Computed values

We ran PBEsol on r²SCAN geometries on the B knock-on in BN (boron nitride) (hexagonal BN structure, atom with 3 N neighbours, 192 atoms at 0 K, lattice from r2SCAN+rVV10, recoil direction [0.82 0.18 -1 0.92] (69° from a bond), passing 0.7 Å from the B atom 4.3 Å along the path, one run with a 35.7 eV recoil) (remark: not checked against measurements) and found that its maximum potential energy along the trajectory relative to the perfect crystal is 26.59 eV.